Calculated properties

When an O atom (bonded to 1 In and 2 Ga; 2.57 Å from the defect) at an O vacancy holding one H (charge -1; as H on metal; the missing O was bonded to 3 Ga; nearest metals Ga at 2.0 Å, Ga at 2.0 Å, Ga at 2.6 Å, In at 3.2 Å and Ga at 3.3 Å) in amorphous In-Ga oxide (In:Ga = 1:2) is calculated with HSE06 on r2SCAN geometries (remark: such values missed their lab check; a learned potential made the glass; metals trap two of the electrons, and in HSE06 such forms are almost never as stable as charge +1), the quadrupole coupling C_Q of ¹⁷O is 5.62 MHz. When an O atom (bonded to 2 In and 1 Zn; 3.63 Å from the defect) at an O vacancy holding two H (charge 0; as two H on metals; the missing O was bonded to 3 In; nearest metals In at 1.9 Å, In at 2.3 Å, In at 2.4 Å, Zn at 3.2 Å and Zn at 3.3 Å) in amorphous In-Zn mixed oxide with a molar In-to-Zn ratio of 1:1 is calculated with HSE06 on r2SCAN geometries (remark: such values missed their lab check; a learned potential made the glass; includes a lasting rearrangement of the glass), the quadrupole coupling C_Q of ¹⁷O is 3.80 MHz. When an O atom (of a hydroxyl; neighbours Ga at 1.92 Å (which has 5 O), Ga at 1.92 Å (5 O); H at 0.973 Å; 0.97 Å from the defect) at an O vacancy holding two H (charge +2; as one H on metal and a hydroxyl; the missing O was bonded to 2 Ga and 1 Zn; nearest metals Ga at 1.8 Å, Ga at 1.9 Å, Zn at 2.6 Å, Ga at 2.9 Å and Ga at 3.7 Å) in amorphous indium gallium zinc oxide with an atomic ratio of In:Ga:Zn = 1:4:1 is calculated with HSE06 on r2SCAN geometries (remark: such values missed their lab check; a learned potential made the glass), the quadrupole coupling C_Q of ¹⁷O is 7.22 MHz and the field-gradient asymmetry η is 0.50. We ran LAK on r2SCAN geometries on an O atom (neighbours Zn at 1.89 Å (which has 4 O), Zn at 1.91 Å (5 O), In at 2.10 Å (6 O); 3.59 Å from the defect) at an O vacancy with one H 3.3 Å away (charge -1; as H on metal; the missing O was bonded to 3 In and 1 Zn; the metals nearest to the vacant site are In at 1.7 Å, In at 2.1 Å, In at 2.5 Å, In at 2.7 Å and Zn at 3.7 Å) in amorphous indium gallium zinc oxide with an atomic ratio of In:Ga:Zn = 3:1:2 (remark: such values missed their lab check; a learned potential made the glass; it may ionize in a larger cell; metals trap two of the electrons, and in HSE06 such forms are almost never as stable as charge +1) and found that its quadrupole coupling C_Q of ¹⁷O is 3.29 MHz and its field-gradient asymmetry η is 0.51. When an O atom (bonded to 2 In and 1 Zn; 2.82 Å from the defect) at interstitial H (charge -1; as a hydroxyl; nearest metals Zn at 2.1 Å, Zn at 2.3 Å, Zn at 2.4 Å, In at 2.5 Å and In at 2.7 Å) in amorphous In-Ga-Zn oxide (In:Ga:Zn = 2:1:3) is calculated with r²SCAN (remark: such values missed their lab check; a learned potential made the glass; the structure isn't a minimum in HSE06; metals trap two of the electrons, and in HSE06 such forms are almost never as stable as charge +1; includes a lasting rearrangement of the glass), the quadrupole coupling C_Q of ¹⁷O is 3.37 MHz and the field-gradient asymmetry η is 0.79. We ran r²SCAN on an O atom (bonded to 2 In and 2 Zn; 1.74 Å from the defect) at interstitial H (charge +1; as a hydroxyl; nearest metals Zn at 2.3 Å, In at 2.6 Å, In at 2.7 Å, In at 2.7 Å and In at 2.8 Å) in amorphous In-Zn oxide (In:Zn = 2:1) (remark: such values missed their lab check; a learned potential made the glass; the structure isn't a minimum in HSE06) and found that its quadrupole coupling C_Q of ¹⁷O is -3.21 MHz and its field-gradient asymmetry η is 0.66. When an O atom (bonded to 2 In and 2 Zn at 1.94 to 2.29 Å) in amorphous indium gallium zinc oxide with an atomic ratio of In:Ga:Zn = 3:1:1 (defect-free, quenched sample 6) is calculated with LAK on r2SCAN geometries (remark: such values missed their lab check; a learned potential made the glass), the quadrupole coupling C_Q of ¹⁷O is -1.50 MHz. When an O atom (bonded to 1 In and 3 Ga; 2.90 Å from the defect) at an O vacancy with one H 2.9 Å away (charge -1; as H on metal; the missing O was bonded to 1 In and 2 Ga; the metals nearest to the vacant site are Ga at 1.4 Å, Ga at 1.6 Å, In at 2.2 Å, Ga at 2.8 Å and Ga at 3.5 Å) in amorphous indium gallium zinc oxide with an atomic ratio of In:Ga:Zn = 2:3:1 is calculated with HSE06 on r2SCAN geometries (remark: such values missed their lab check; a learned potential made the glass; metals trap two of the electrons, and in HSE06 such forms are almost never as stable as charge +1), the quadrupole coupling C_Q of ¹⁷O is 3.45 MHz. When an O atom (bonded to 4 In; 2.52 Å from the defect) at interstitial H (charge -1; as H on metal; nearest metals In at 1.8 Å, In at 2.3 Å, In at 2.5 Å, In at 3.1 Å and In at 3.1 Å) in amorphous In-Zn mixed oxide with a molar In-to-Zn ratio of 5:1 is calculated with r²SCAN (remark: such values missed their lab check; a learned potential made the glass; usually not the lowest form at this charge; includes a lasting rearrangement of the glass), the quadrupole coupling C_Q of ¹⁷O is -1.42 MHz and the field-gradient asymmetry η is 0.35. When an O atom (bonded to 3 Ga at 1.84 to 1.99 Å) in amorphous Ga-Zn oxide (Ga:Zn = 1:1) (defect-free, quenched sample 7) is calculated with LAK on r2SCAN geometries (remark: such values missed their lab check; a learned potential made the glass), the quadrupole coupling C_Q of ¹⁷O is 3.73 MHz. When an O atom (bonded to 2 In and 1 Zn; 3.89 Å from the defect) at two interstitial H from a split H2 (charge 0; as one H on metal and a hydroxyl; the metals nearest to either H are In at 1.9 Å, Zn at 2.4 Å, Zn at 2.4 Å, Zn at 2.5 Å and Zn at 2.5 Å) in amorphous indium gallium zinc oxide with an atomic ratio of In:Ga:Zn = 2:1:2 is calculated with r²SCAN (remark: such values missed their lab check; a learned potential made the glass), the quadrupole coupling C_Q of ¹⁷O is -4.43 MHz and the field-gradient asymmetry η is 0.84. When an O atom (bonded to 1 In and 2 Zn at 1.94 to 2.14 Å) in amorphous In-Zn mixed oxide with a molar In-to-Zn ratio of 1:5 (defect-free, quenched sample 5) is calculated with LAK on r2SCAN geometries (remark: such values missed their lab check; a learned potential made the glass), the quadrupole coupling C_Q of ¹⁷O is 3.77 MHz. When an O atom (bonded to 3 Ga; 3.14 Å from the defect) at interstitial H (charge +1; as a hydroxyl; nearest metals Ga at 2.3 Å, Ga at 2.6 Å, Ga at 2.7 Å, Ga at 2.7 Å and Ga at 2.9 Å) in non-crystalline Ga2O3 is calculated with HSE06 on r2SCAN geometries (remark: such values missed their lab check; a learned potential made the glass), the quadrupole coupling C_Q of ¹⁷O is 5.19 MHz. When an O atom (bonded to 2 In and 2 Zn; 2.71 Å from the defect) at an O vacancy holding two H (charge +2; as one H on metal and a hydroxyl; the missing O was bonded to 3 In and 1 Zn; nearest metals Zn at 1.7 Å, In at 2.0 Å, In at 2.6 Å, In at 3.0 Å and In at 3.6 Å) in amorphous In-Zn oxide (In:Zn = 1:3) is calculated with HSE06 on r2SCAN geometries (remark: such values missed their lab check; a learned potential made the glass), the quadrupole coupling C_Q of ¹⁷O is -3.27 MHz. When an O atom (bonded to 1 In and 2 Ga at 1.82 to 2.14 Å) in amorphous In-Ga oxide (In:Ga = 3:1) (defect-free, quenched sample 8) is calculated with LAK on r2SCAN geometries (remark: such values missed their lab check; a learned potential made the glass), the quadrupole coupling C_Q of ¹⁷O is 5.55 MHz. We ran r²SCAN on an O atom (bonded to 1 In and 2 Ga; 2.61 Å from the defect) at interstitial H (charge -1; as a hydroxyl; nearest metals Ga at 2.4 Å, In at 2.6 Å, Ga at 2.6 Å, Ga at 2.9 Å and In at 3.2 Å) in amorphous In-Ga mixed oxide with a molar In-to-Ga ratio of 1:5 (remark: such values missed their lab check; a learned potential made the glass; metals trap two of the electrons, and in HSE06 such forms are almost never as stable as charge +1; includes a lasting rearrangement of the glass) and found that its quadrupole coupling C_Q of ¹⁷O is 5.83 MHz and its field-gradient asymmetry η is 0.40.